First-principles data

r2SCAN meta-GGA gives CdMg2O4Zn (C2/m) (ε_biax = -2% in the (100) plane) a total energy per atom referenced to zero strain of 8.611 meV per atom and an average in-plane stress (tensile positive) of -6.756 GPa. DFT (PBE) predicts that Mg2Zn2SeTe3 (Pmm2) (+1.8% shear strain between [001] and [010]) has a total energy per atom referenced to zero strain of 0.663 meV per atom and a shear stress σs of 0.391 GPa. PET-OMAD-S+D3(BJ) (machine-learned potential) gives Al2SSe (R3m) (ε_biax = -1.2% in the (0001) plane) a total energy per atom referenced to zero strain of 2.442 meV per atom and an average in-plane stress (tensile positive) of -1.534 GPa. rev-vdW-DF2 gives CdMg2Se8Sn5 (Pm) (ε_biax = +0.8% in the (001) plane) a total energy per atom referenced to zero strain of 0.429 meV per atom and an average in-plane stress (tensile positive) of 0.350 GPa.